Simulation summary

tetragonal perovskite BaTiO3, interstitial Pd atom (Pd(i)) by r²SCAN (remark: the perfect host is probably unstable at 0 K) => net atomic charge of Pd from Bader analysis, defect charge state +4 1.04 e, net atomic charge of Pd from Bader analysis, defect charge state +3 0.95 e, net atomic charge of Pd from Bader analysis, defect charge state +2 0.78 e
wurtzite InN in P63mc, interstitial Pd by r²SCAN (remark: this charge state isn't settled) => net atomic charge of Pd from Bader analysis, defect charge state +2 0.38 e
zinc-blende InSb in F-43m, Pd on In's site by r2SCAN+rVV10 => net atomic charge of Pd from Bader analysis, defect charge state 0 -0.42 e
MgZn7Se8 in F-43m, Pd on Mg's site, an ordered alloy by r²SCAN (remark: this charge state isn't settled) => net atomic charge of Pd from Bader analysis, defect charge state +1 0.35 e